Computed values

Ga<sub>5</sub>La<sub>6</sub>Zn(1 0 0) slab in Immm, 7.9 Å film | DFT (PBEsol) | mean NN distance: 3.155 Å | height difference between the highest and lowest nuclei in the film: 5.461 Å | minimum distance between any two atoms: 3.107 Å
MgScZr<sub>2</sub>(1 1 0) slab in P4mm, 11.1 Å film | r2SCAN meta-GGA | γ<sub>surf</sub>: 1.40 J/m^2
CoAg3C6N6 in P-31m, neutral Ag vacancy, 32-atom cell, from the pure elements | r2SCAN+rVV10 (remark: doubtful: it includes the strain energy of another functional's geometry) | ΔE<sub>f</sub>: 2.24 eV
CaNi<sub>2</sub>O<sub>5</sub>(1 0 0) slab in Pmmn, 3.6 Å film | DFT (PBEsol) | valence band maximum below the vacuum level: 5.08 eV